Calculated properties

- As1 Ru1 Se1 (P21): r²SCAN unit-cell edge length a 6.120 Å, cell parameter along the b axis 6.090 Å, unit-cell parameter c 6.200 Å
- Hf3 N2 Zr1 (C2/m): HSE mean density of states in a window of roughly ±0.4 eV centred on E_F 0.498 states/eV per atom
- RbKNaSb (P-3m1): GGA-PBEsol elastic tensor component C13 6.73 GPa, elastic tensor component C33 23.89 GPa, elastic tensor component C44 7.86 GPa, ν (Hill average) 0.233, aggregate compressional wave velocity V_P 3.023 km s⁻¹, shear sound speed (polycrystalline) 1.783 km s⁻¹
- Ni1 Si1 Ti1(10-10) slab (P-62m), 5.2 Å film: GGA-PBEsol specific surface energy 2.92 J/m^2
- C3 Ge8 Sn3 (Cm), Ge(i)^{0} center, 42-atom cell: HISS mean density of states in a window of roughly ±0.4 eV centred on E_F 0.127 states/eV per atom
- O1 S2 W1 (P4/mmm): PET-OMAD-S (machine-learned potential) arithmetic mean of the Voigt and Reuss shear moduli 62.42 GPa, E_Hill 162.4 GPa, ν (Hill average) 0.300, aggregate compressional wave velocity V_P 6.417 km s⁻¹, shear sound speed (polycrystalline) 3.427 km s⁻¹, Debye temperature derived from elastic moduli 415.6 K
- CrMoFe8Rh2 (P-4m2): GGA-PBEsol (remark: doubtful) mean density of states in a window of roughly ±0.4 eV centred on E_F 0.982 states/eV per atom, spin polarization P close to the Fermi level 10.73 %, largest local magnetic moment (spin contribution) 2.242 μB, ΔH_mix relative to CrFe4Rh (F-43m) and MoFe4Rh (F-43m) 0.817 meV per atom
- In2AlF6 (C2/m), (010) surface, 10.8 Å film: GGA-PBEsol specific surface energy 0.21 J/m^2
- CaPtH4 (Immm), (110) surface, 12.0 Å film: r²SCAN+rVV10+SOC calculated band gap 1.84 eV
- Rh1 Zn7 (Fm-3m), Ir(Rh) center, 1 in 4: OFR2 (remark: doubtful: it includes the strain energy of another functional's geometry) substitution energy 0.45 eV
- Hf1 Zn8(110) slab (I4/mmm), 11.7 Å film: vdW-DF-C09 mean density of states in a window of roughly ±0.2 eV centred on E_F 0.389 states/eV per atom
- Ru2PtCuAl2 (P4/mmm): r²SCAN+rVV10+SOC mean density of states in a window of roughly ±0.2 eV centred on E_F 0.894 states/eV per atom
- Al3 Ga2 P5 (I-4m2), Ge(P) center (site 1 of 3), 1 in 25: r²SCAN+rVV10 substitution energy 2.46 eV
- CdHg2S3 (Cc), (010) surface, 6.2 Å film: HSE specific surface energy 0.33 J/m^2
- Pb4 S1 Se3 (Pmm2), Cu(i)^{0} center, 32-atom cell, from the pure elements: optB88-vdW (remark: doubtful: it includes the strain energy of another functional's geometry) defect formation enthalpy ΔH_f 1.71 eV
- MgCd4S5 (Cm), Cl substituting for S (site 2 of 5), 1 in 15: WC (remark: doubtful) net spin magnetic moment per cell 0.225 μB, largest local magnetic moment (spin contribution) 0.019 μB
- B12 Hf1 Ta8 V1 (C2/m): r²SCAN mean density of states in a window of roughly ±0.4 eV centred on E_F 0.248 states/eV per atom, ΔH_mix relative to Ta4VB6 (Cmmm) and Ta4HfB6 (Cmmm) 7.340 meV per atom
- B1 Ca1 Co2 P1 (I4mm): rVV10 mean density of states in a window of roughly ±0.2 eV centred on E_F 0.380 states/eV per atom
- Cu1 Fe2 Pd6(001) slab (Fmmm), 11.6 Å film: PET-OMat-S (machine-learned potential) specific surface energy 1.65 J/m^2
- LiRhSe2 (P-3m1), neutral Ar interstitial, 36-atom cell, from the pure elements: PET-MAD-S 1.6 (machine-learned potential) defect formation enthalpy ΔH_f 4.63 eV
- K2PdS2 (Immm), (100) surface, 7.2 Å film: LDA electron affinity χ 2.77 eV
- IrAl3 (Pnma): WC mean density of states in a window of roughly ±0.4 eV centred on E_F 0.261 states/eV per atom
- Al1 Ir3 V2 (P4/mmm): r²SCAN+SOC cell volume per atom 13.6 Å^3/atom
- SrSnO3 (strontium stannate) (P21/m), V(O)^{0} center (site 1 of 3), 30-atom cell: HSE average outward displacement of the defect's nearest neighbors -0.210 Å, max. displacement of host atoms 0.299 Å
- Ag15 In1 Sn4 (P4/mmm), In(i)^{0} center, 40-atom cell: r²SCAN (remark: doubtful: the cell, or its vacuum, may be too small for this result) max. displacement of host atoms 1.426 Å
- As4S3Te3 (Cm), sheet, 2 layers: LDA (remark: doubtful) electron affinity χ 5.86 eV
- Co1 Ga3 Sc3 Sn2(10-10) slab (P-62m), 6.0 Å film: GGA-PBEsol work function φ 4.00 eV
- HfGeO4 (hafnium germanate) (P-421m): r²SCAN calculated width of the largest electronic gap close to E_F 3.264 eV, calculated gap between the highest occupied and lowest unoccupied levels 3.264 eV
- In2S (P31m), (10-10) surface, 11.4 Å film: r²SCAN specific surface energy 0.25 J/m^2
- Cd2 Mn1 Nb1 O6 (C2): GGA-PBEsol (remark: not the ground state) magnetic moment 0.40 μ_B/atom
- CaPbTeS (P4/mmm): GGA-PBEsol elastic tensor component C44 15.46 GPa, ΔH_mix relative to CaPbTe2 (P4/mmm) and CaPbS2 (P4/mmm) 107.9 meV per atom, ν (Hill average) 0.266, aggregate compressional wave velocity V_P 3.789 km s⁻¹, shear sound speed (polycrystalline) 2.138 km s⁻¹, Debye temperature derived from elastic moduli 231.4 K
- chalcopyrite silver thiogallate, Y(Ag) center, 1 in 16: GGA-PBEsol (remark: doubtful: the moment doesn't fit the electron count, so bands are partly filled on this k-mesh) net spin magnetic moment per cell 1.587 μB, largest local magnetic moment (spin contribution) 0.209 μB